An In atom (bonded to 5 O and 1 H; to 6 O without the defect; 2.00 Å from the defect) at interstitial H (charge -1; as H on metal; nearest metals In at 2.0 Å, In at 2.0 Å, Zn at 2.4 Å, Zn at 2.9 Å and In at 3.1 Å) in amorphous InGaZnO4 with a low mass density of 5.53 g cm⁻³ was studied in r²SCAN (remark: such values missed their lab check, which had only other elements; a learned potential made the glass; usually not the lowest form at this charge), where its ¹¹⁵In NMR quadrupolar coupling parameter C_Q equals -199 MHz and its EFG tensor asymmetry equals 0.46.